formula, system, theory, remark, result
gas-phase ligand-exchange TS for ZnH(C₂H₅) + SiH₄ → ZnH₂ + SiH₃CH₂CH₃, singlet PES, ωB97X-D3(BJ), -, length of the breaking Zn–C bond 2.13 angstrom; Zn-C Mayer bond order (breaking bond) 0.50; length of the breaking Si–H bond 1.66 angstrom; Si-H Mayer bond order (breaking bond) 0.54; d(Zn–H) of the forming bond 1.77 angstrom; Mayer bond order of the forming Zn-H bond 0.38
clean GaN(10-10) surface, "ordered monolayer of the thiol C2H6S (R-SH → RS* + H*, R = ethyl, H* on a surface anion), coverage 2.43 molecules nm⁻², 2 per surface cell", BEEF-vdW on rev-vdW-DF2 geometries, not checked against measurements, "per-molecule reaction energy ΔEr (from the uncoated surface and gaseous reactant, ΔEr < 0 favorable) -2.55 eV"